Calculated properties

r2SCAN+U shifted to the HSE06 gap gives MgV2O4 [No. 2] a calculated blueshift of the absorption onset from the bandgap of 0.32 eV, a direct optical absorption onset E_onset at 10 μm⁻¹ of 3.02 eV, a direct-transition absorption coefficient α(589 nm) of 0.00 per μm and a η_max of an ideal 0.5 μm thick solar cell (direct transitions only) of 5.7 %.
r2SCAN shifted to the HSE06 gap predicts that Ce2N2Se [No. 194] has a calculated blueshift of the absorption onset from the bandgap of 0.22 eV, a direct optical absorption onset E_onset at 10 μm⁻¹ of 2.18 eV, a direct-transition absorption coefficient α(589 nm) of 1.1 per μm and a η_max of an ideal 0.5 μm thick solar cell (direct transitions only) of 19.9 %.
r2SCAN shifted to the HSE06 gap+SOC predicts that LiLaPaN3 [No. 63] has a calculated blueshift of the absorption onset from the bandgap of 0.68 eV, a direct optical absorption onset E_onset at 10 μm⁻¹ of 3.27 eV, a direct-transition absorption coefficient α(589 nm) of 0.00 per μm and a η_max of an ideal 0.5 μm thick solar cell (direct transitions only) of 9.2 %.
r2SCAN+rVV10 shifted to the HSE06 gap predicts that 2H-chromium disulfide has a calculated blueshift of the absorption onset from the bandgap of 0.12 eV, a direct optical absorption onset E_onset at 10 μm⁻¹ of 1.17 eV, a direct-transition absorption coefficient α(589 nm) of 8.5 per μm and a η_max of an ideal 0.5 μm thick solar cell (direct transitions only) of 28.6 %.
r2SCAN+rVV10 shifted to the HSE06 gap gives YAuTe2 [No. 8] a calculated blueshift of the absorption onset from the bandgap of 0.26 eV, a direct optical absorption onset E_onset at 10 μm⁻¹ of 1.92 eV, a direct-transition absorption coefficient α(589 nm) of 15 per μm and a η_max of an ideal 0.5 μm thick solar cell (direct transitions only) of 26.5 %.
r2SCAN shifted to the HSE06 gap+SOC predicts that CsBiSeS [No. 160] has a calculated blueshift of the absorption onset from the bandgap of 0.41 eV, a direct optical absorption onset E_onset at 10 μm⁻¹ of 2.04 eV, a direct-transition absorption coefficient α(589 nm) of 14 per μm and a η_max of an ideal 0.5 μm thick solar cell (direct transitions only) of 20.5 %.
r2SCAN shifted to the HSE06 gap predicts that NaCuC2 [No. 123] has a calculated blueshift of the absorption onset from the bandgap of 0.72 eV, a direct optical absorption onset E_onset at 10 μm⁻¹ of 2.90 eV, a direct-transition absorption coefficient α(589 nm) of 0.00 per μm and a η_max of an ideal 0.5 μm thick solar cell (direct transitions only) of 6.3 %.
r2SCAN shifted to the HSE06 gap predicts that KZrS2F [No. 11] has a calculated blueshift of the absorption onset from the bandgap of 0.25 eV, a direct optical absorption onset E_onset at 10 μm⁻¹ of 2.91 eV, a direct-transition absorption coefficient α(589 nm) of 0.00 per μm and a η_max of an ideal 0.5 μm thick solar cell (direct transitions only) of 6.4 %.
r2SCAN+rVV10 shifted to the HSE06 gap gives Cs3MoS3 [No. 12] a calculated blueshift of the absorption onset from the bandgap of 0.15 eV, a direct optical absorption onset E_onset at 10 μm⁻¹ of 1.99 eV, a direct-transition absorption coefficient α(589 nm) of 14 per μm and a η_max of an ideal 0.5 μm thick solar cell (direct transitions only) of 19.4 %.
r2SCAN+U shifted to the HSE06 gap gives Na2NiMnO4 [No. 10] a calculated blueshift of the absorption onset from the bandgap of 0.92 eV, a direct optical absorption onset E_onset at 10 μm⁻¹ of 3.46 eV, a direct-transition absorption coefficient α(589 nm) of 0.00 per μm and a η_max of an ideal 0.5 μm thick solar cell (direct transitions only) of 5.0 %.
r2SCAN+rVV10 shifted to the HSE06 gap predicts that Cs4CeY3Se8 [R-3m] has a calculated blueshift of the absorption onset from the bandgap of 2.00 eV, a direct optical absorption onset E_onset at 10 μm⁻¹ of 4.83 eV, a direct-transition absorption coefficient α(589 nm) of 0.00 per μm and a η_max of an ideal 0.5 μm thick solar cell (direct transitions only) of 2.0 %.
r2SCAN shifted to the HSE06 gap gives Na2TiSe3 [No. 11] a calculated blueshift of the absorption onset from the bandgap of 0.14 eV, a direct optical absorption onset E_onset at 10 μm⁻¹ of 1.63 eV, a direct-transition absorption coefficient α(589 nm) of 20 per μm and a η_max of an ideal 0.5 μm thick solar cell (direct transitions only) of 28.0 %.